First-principles data

* TaSSe, P substituting for S in a sheet, 1 in 12: DFT (PBEsol) workfunction 4.92 eV